First-principles data

An O atom (neighbours Ga at 1.84 Å (which has 4 O), In at 2.07 Å (5 O), In at 2.17 Å (5 O)) in amorphous InGaZnO4 (cooled at 270 K/ps) (defect-free, quenched sample 1, 1 eV broadening, energy scale calibrated to ZnO's measured peak) was studied in r2SCAN with a full core hole (remark: such values missed their lab check; a learned potential made the glass), where its oxygen K-edge XAS onset (0.25 Mb cross-section threshold) equals 531.76 eV, its O K-edge XAS intensity-weighted average energy (IWAE, 528–548 eV) equals 538.53 eV, its O K-edge NEXAFS peak position (1st of 4) equals 533.4 eV, its hν at the 2nd of 4 O K-edge absorption maxima equals 535.7 eV, its O K-edge XANES peak position (peak 3 of 4) equals 540.7 eV and its location of the 4th of 4 maxima in the O K-edge absorption cross-section equals 544.2 eV.